Computed values

Ge4Se3S (space group P-1, #2), Ag_i, alloy with an ordered atomic arrangement; HSE06 hybrid DFT; shortest Ag–Ge separation, defect charge +1 2.47 Å; shortest Ag–S separation, defect charge -1 2.48 Å